Computed values

reaction Ru(dmbd)(CO)3* + O* → Ru(CO)3* + CH3C(CH2)C(CH3)CH2O* on Ru(10-15) precovered with 5.9 O per nm², 1.69 nm² cell, dmbd: 2,3-dimethylbutadiene by optB88-vdW//rev-vdW-DF2 (remark: the same calculation in rev-vdW-DF2 missed its lab check on clean surfaces' barriers; the layer rearranges into a higher form than its reference, and a lower one may exist; the search may have missed a lower arrangement of the layer; the clean surface was searched harder than the layer; only an estimate, as no saddle converged; it binds differently on the clean surface; the clean surface's cell may differ in width) → transition-state energy relative to that on the clean surface, both referenced to the gas phase 2.34 eV
polar o-phase (Pca21) ZrO2(001) with IrAl(110) top and bottom contacts shorted together, 8 cation planes thick, CsCl-type IrAl strained to fit the film, abrupt single-domain model, polarization counted from cubic fluorite, polarized from bottom to top, with one O moved from the film's outermost layer into the electrode at the bottom interface, one per 80 Å², neutral cell, planes counted from the interface that the polarization points away from by r2SCAN+rVV10 (remark: not checked against measurements; an electrode reconstructed) → Fermi-level-referenced band shift from the defect at cation plane 1 -0.08 eV, Fermi-level-referenced band shift from the defect at cation plane 2 -0.12 eV, Fermi-level-referenced band shift from the defect at cation plane 3 -0.14 eV, Fermi-level-referenced band shift from the defect at cation plane 4 -0.11 eV, Fermi-level-referenced band shift from the defect at cation plane 5 -0.09 eV, Fermi-level-referenced band shift from the defect at cation plane 6 -0.07 eV
association complex formed by Al(C2H5)2Cl and Zn(C2H5)2 in the gas phase before they exchange ligands to yield Al(C2H5)3 and Zn(C2H5)Cl, S = 0 by r2SCAN-D4//ωB97X-D3(BJ) (remark: not checked against measurements) → relative enthalpy at 298 K (vs. separated reactants) -62.7 kJ/mol
monoclinic hafnia, (Sn_Hf–Y_Hf) defect complex, charge 0, spin 1/2, about C1 symmetry, nucleus: O with 1 Sn at 2.01 Å, 1 Hf at 2.10 Å, 1 O at 2.23 Å and 1 Y at 2.39 Å, 2.23 Å from the atom with the most spin by r2SCAN on HSE06 geometries → e²qQ/h for ¹⁷O 6.06 MHz, net spin within the atom's Voronoi cell 0.347 electrons